Cs₄PbU₃O₁₂ (space group Im-3m, no. 229); r2SCAN shifted to the HSE06 gap; optical absorption edge at 10 μm⁻¹ (direct transitions only) 4.15 eV; α at 589 nm (direct transitions only) 0.00 per μm; ideal PCE at 0.5 μm absorber thickness (direct transitions only) 0.1 %
CsMnCr(CN)₆ (space group F-43m, no. 216); r2SCAN shifted to the HSE06 gap; optical absorption edge at 10 μm⁻¹ (direct transitions only) 4.85 eV; α at 589 nm (direct transitions only) 0.00 per μm; ideal PCE at 0.5 μm absorber thickness (direct transitions only) 0.3 %
K₆SrCl₈ (space group Fm-3m, no. 225); r2SCAN+rVV10 shifted to the HSE06 gap; optical absorption edge at 10 μm⁻¹ (direct transitions only) 7.41 eV; α at 589 nm (direct transitions only) 0.00 per μm; ideal PCE at 0.5 μm absorber thickness (direct transitions only) 0.0 %
AlPuF6 (space group Fm-3m); r2SCAN shifted to the HSE06 gap; optical absorption edge at 10 μm⁻¹ (direct transitions only) 7.14 eV; α at 589 nm (direct transitions only) 0.00 per μm; ideal PCE at 0.5 μm absorber thickness (direct transitions only) 0.0 %
K2NaCuF6 (space group Fm-3m); r2SCAN shifted to the HSE06 gap; optical absorption edge at 10 μm⁻¹ (direct transitions only) 4.44 eV; α at 589 nm (direct transitions only) 0.00 per μm; ideal PCE at 0.5 μm absorber thickness (direct transitions only) 0.0 %
Pa(SO₄)₂I (space group P-3m1, no. 164); r2SCAN shifted to the HSE06 gap + spin-orbit coupling; optical absorption edge at 10 μm⁻¹ (direct transitions only) 1.62 eV; ideal PCE at 0.5 μm absorber thickness (direct transitions only) 31.6 %
B1 BaS; r2SCAN+rVV10 shifted to the HSE06 gap; optical absorption edge at 10 μm⁻¹ (direct transitions only) 3.53 eV; α at 589 nm (direct transitions only) 0.00 per μm; ideal PCE at 0.5 μm absorber thickness (direct transitions only) 2.4 %
CsAg3Ca4F12 (space group Im-3); r2SCAN shifted to the HSE06 gap; optical absorption edge at 10 μm⁻¹ (direct transitions only) 7.68 eV; α at 589 nm (direct transitions only) 0.00 per μm; ideal PCE at 0.5 μm absorber thickness (direct transitions only) 0.0 %
Ca₆PuO₈ (space group Fm-3m, no. 225); r2SCAN shifted to the HSE06 gap; optical absorption edge at 10 μm⁻¹ (direct transitions only) 6.73 eV; α at 589 nm (direct transitions only) 0.00 per μm; ideal PCE at 0.5 μm absorber thickness (direct transitions only) 0.0 %
Ra₂LuAsO₆ (space group Fm-3m, no. 225); r2SCAN shifted to the HSE06 gap; optical absorption edge at 10 μm⁻¹ (direct transitions only) 5.65 eV; α at 589 nm (direct transitions only) 0.00 per μm; ideal PCE at 0.5 μm absorber thickness (direct transitions only) 0.0 %
SrY₂O₄ (space group Fd-3m, no. 227); r2SCAN shifted to the HSE06 gap; optical absorption edge at 10 μm⁻¹ (direct transitions only) 5.96 eV; α at 589 nm (direct transitions only) 0.00 per μm; ideal PCE at 0.5 μm absorber thickness (direct transitions only) 0.0 %
Fr₂HoAgF₆ (space group Fm-3m, no. 225); r2SCAN shifted to the HSE06 gap; optical absorption edge at 10 μm⁻¹ (direct transitions only) 7.97 eV; α at 589 nm (direct transitions only) 0.00 per μm; ideal PCE at 0.5 μm absorber thickness (direct transitions only) 0.0 %
KNa₂CeCl₈ (space group P2/m, no. 10); r2SCAN+rVV10 shifted to the HSE06 gap; optical absorption edge at 10 μm⁻¹ (direct transitions only) 1.82 eV; ideal PCE at 0.5 μm absorber thickness (direct transitions only) 26.6 %
Sm2Zr2O7 (space group Fd-3m); r2SCAN shifted to the HSE06 gap; optical absorption edge at 10 μm⁻¹ (direct transitions only) 6.30 eV; α at 589 nm (direct transitions only) 0.00 per μm; ideal PCE at 0.5 μm absorber thickness (direct transitions only) 0.0 %
Ra₂ScNpO₆ (space group Fm-3m, no. 225); r2SCAN shifted to the HSE06 gap; optical absorption edge at 10 μm⁻¹ (direct transitions only) 3.50 eV; α at 589 nm (direct transitions only) 0.00 per μm; ideal PCE at 0.5 μm absorber thickness (direct transitions only) 1.3 %
Na₆BaI₈ (space group Fm-3m, no. 225); r2SCAN+rVV10 shifted to the HSE06 gap; optical absorption edge at 10 μm⁻¹ (direct transitions only) 5.26 eV; α at 589 nm (direct transitions only) 0.00 per μm; ideal PCE at 0.5 μm absorber thickness (direct transitions only) 0.0 %
Ge(SeO₃)₂ (space group Pa-3, no. 205); r2SCAN shifted to the HSE06 gap; optical absorption edge at 10 μm⁻¹ (direct transitions only) 6.49 eV; α at 589 nm (direct transitions only) 0.00 per μm; ideal PCE at 0.5 μm absorber thickness (direct transitions only) 0.0 %
Fr₂NaAmCl₆ (space group Fm-3m, no. 225); r2SCAN+rVV10 shifted to the HSE06 gap; optical absorption edge at 10 μm⁻¹ (direct transitions only) 6.76 eV; α at 589 nm (direct transitions only) 0.00 per μm; ideal PCE at 0.5 μm absorber thickness (direct transitions only) 1.4 %
C₁₂H₄Br₄O₂ (space group P2₁/c, no. 14); r2SCAN+rVV10 shifted to the HSE06 gap; optical absorption edge at 10 μm⁻¹ (direct transitions only) 1.67 eV; ideal PCE at 0.5 μm absorber thickness (direct transitions only) 25.8 %
MnGeF₆ (space group Fm-3m, no. 225); r2SCAN+U shifted to the HSE06 gap; optical absorption edge at 10 μm⁻¹ (direct transitions only) 6.52 eV; α at 589 nm (direct transitions only) 0.00 per μm; ideal PCE at 0.5 μm absorber thickness (direct transitions only) 0.0 %
Mn2Sc2O7 (space group Fd-3m); r2SCAN+U shifted to the HSE06 gap; optical absorption edge at 10 μm⁻¹ (direct transitions only) 3.51 eV; α at 589 nm (direct transitions only) 0.00 per μm; ideal PCE at 0.5 μm absorber thickness (direct transitions only) 5.0 %
Ra₂CePtO₆ (space group Fm-3m, no. 225); r2SCAN shifted to the HSE06 gap; optical absorption edge at 10 μm⁻¹ (direct transitions only) 3.36 eV; α at 589 nm (direct transitions only) 0.00 per μm; ideal PCE at 0.5 μm absorber thickness (direct transitions only) 2.6 %
Fr₂NaLuI₆ (space group Fm-3m, no. 225); r2SCAN+rVV10 shifted to the HSE06 gap; optical absorption edge at 10 μm⁻¹ (direct transitions only) 4.79 eV; α at 589 nm (direct transitions only) 0.00 per μm; ideal PCE at 0.5 μm absorber thickness (direct transitions only) 0.0 %
Cs₂NaCmF₆ (space group Fm-3m, no. 225); r2SCAN shifted to the HSE06 gap; optical absorption edge at 10 μm⁻¹ (direct transitions only) 7.81 eV; α at 589 nm (direct transitions only) 0.00 per μm; ideal PCE at 0.5 μm absorber thickness (direct transitions only) 0.0 %
Cs₂CaVCl₆ (space group Fm-3m, no. 225); r2SCAN+U+rVV10 shifted to the HSE06 gap; optical absorption edge at 10 μm⁻¹ (direct transitions only) 5.87 eV; α at 589 nm (direct transitions only) 0.00 per μm; ideal PCE at 0.5 μm absorber thickness (direct transitions only) 0.0 %
NaCl-type KI; r2SCAN+rVV10 shifted to the HSE06 gap; optical absorption edge at 10 μm⁻¹ (direct transitions only) 5.85 eV; α at 589 nm (direct transitions only) 0.00 per μm; ideal PCE at 0.5 μm absorber thickness (direct transitions only) 0.0 %
Rb4CaCd3Cl12 (space group Im-3m); r2SCAN+rVV10 shifted to the HSE06 gap; optical absorption edge at 10 μm⁻¹ (direct transitions only) 5.62 eV; α at 589 nm (direct transitions only) 0.00 per μm; ideal PCE at 0.5 μm absorber thickness (direct transitions only) 0.0 %
NaCaIrH6 (space group F-43m); r2SCAN shifted to the HSE06 gap + spin-orbit coupling; optical absorption edge at 10 μm⁻¹ (direct transitions only) 5.79 eV; α at 589 nm (direct transitions only) 0.00 per μm; ideal PCE at 0.5 μm absorber thickness (direct transitions only) 0.0 %
Cs₂RbCoH₆ (space group Fm-3m, no. 225); r2SCAN shifted to the HSE06 gap; optical absorption edge at 10 μm⁻¹ (direct transitions only) 5.96 eV; α at 589 nm (direct transitions only) 0.00 per μm; ideal PCE at 0.5 μm absorber thickness (direct transitions only) 0.0 %
TlPCl₃ (space group P-1, no. 2); r2SCAN+rVV10 shifted to the HSE06 gap; optical absorption edge at 10 μm⁻¹ (direct transitions only) 2.08 eV; ideal PCE at 0.5 μm absorber thickness (direct transitions only) 20.8 %
NaBaIrH₆ (space group F-43m, no. 216); r2SCAN shifted to the HSE06 gap + spin-orbit coupling; optical absorption edge at 10 μm⁻¹ (direct transitions only) 5.43 eV; α at 589 nm (direct transitions only) 0.00 per μm; ideal PCE at 0.5 μm absorber thickness (direct transitions only) 0.0 %
RaSrMgWO₆ (space group F-43m, no. 216); r2SCAN shifted to the HSE06 gap; optical absorption edge at 10 μm⁻¹ (direct transitions only) 4.92 eV; α at 589 nm (direct transitions only) 0.00 per μm; ideal PCE at 0.5 μm absorber thickness (direct transitions only) 0.0 %